{"formula": "amorphous HfO2 with 6.7 OH per 100 Å² of surface", "case": "reaction O-H* + HfCp(NMe2)3 → O-Hf(C5H5)(NMe2)2* + HNMe2 (HfCp(NMe2)3 = (cyclopentadienyl)tris(dimethylamido)hafnium) at a full inhibitor layer of 1-hexyne (bound by BuCCH + OH* → C6H9* + H2O; 5.0 per nm²), less one molecule per cell,, 1.19 nm² slab cell, gas phase at 10 Pa", "xc": "transition-state theory on optB88-vdW//r2SCAN+rVV10", "remark": "not checked against measurements; from a constrained structure, not a true saddle; one patch of a glass that a learned potential made; with estimated vibrations", "Arrhenius activation energy referenced to the adsorbed state at 250 °C [eV]": 3.66, "log10 of the rate constant from the adsorbed state in s⁻¹ at 250 °C": -27.2, "log10 of the reactive sticking coefficient at 250 °C": -36.3}